bare Co(0001) surface, ordered monolayer of the sulfonic acid C18H38O3S (R-SO3H → RSO3* + ½ H2, R = octadecyl), 4.76 molecules per nm², 1 per cell | optB88-vdW on rev-vdW-DF2 geometries (remark: not checked against measurements; uncertain by about 0.2 μB) | change in the ferromagnetic slab's spin moment on coating: 0.0 μB per molecule